First-principles data

Ba4Y2Cu6O13 in Pmmm, (011) surface, ending in CuO2 (out of CuO3) over Y / r2SCAN meta-GGA / electron work function: 5.0 eV
AsTe (111) in Fm-3m, terminated by a half layer of Te over As / r2SCAN+rVV10 / electron work function: 4.5 eV
Ga3Ti2 (110) in P4/m, terminated by Ti over 2 Ga / r2SCAN meta-GGA / electron work function: 3.9 eV
RuZrCaO6 (0001) in P-31c, terminated by 3 O over ZrRu / r2SCAN meta-GGA / electron work function: 7.3 eV
Sn2MoNb5 (001) in P-4m2, terminated by a half layer of Nb over Nb2Sn / r2SCAN meta-GGA / electron work function: 4.0 eV
Ta5B6 (010) in Cmmm, terminated by B over Ta, Ta, B and B / r2SCAN meta-GGA / electron work function: 4.9 eV
Sn2Mn (100) in I4/mcm, terminated by Mn over Sn / r2SCAN meta-GGA / electron work function: 3.9 eV
AlY3C3 (101) in Pmma, terminated by C over C / r2SCAN+rVV10 / electron work function: 4.3 eV